Calculated properties

compound  case  functional  remark  ionization energy [eV]
Sb2SSeTe  isolated sheet, in-plane εxx = εyy = +1.5%  PBE  doubtful  5.12
SnSb2Te4  isolated sheet  PBEsol  -  4.83
ScTeCl  isolated sheet, uniaxial strain εxx = -1%, x ∥ shortest lattice vector  HSEsol  -  7.63
germanium(II) selenide  isolated sheet, lattice parameters set to SnSe values  rSCAN  -  5.44
GeBi2Te4  isolated sheet  HSE06@PBE  -  5.45
Bi2Se2Te  sheet  r2SCAN  -  6.19
HfZrTiS6  isolated sheet  r2SCAN  -  6.56
Ga2SeS  sheet, +3% biaxial strain in its plane  PBEsol  doubtful  5.81
tungsten(IV) sulfide  isolated sheet, in-plane εxx = εyy = +2%  WC  -  5.67
platinum(IV) selenide  isolated sheet  HSE06@PBE  -  6.06
WMoS4  isolated sheet, uniaxially strained in-plane by +0.75%, normal to a shortest lattice vector  PBEsol  -  5.84
CdBrI  isolated sheet, in-plane εxx = εyy = +1.6%  WC  doubtful  6.58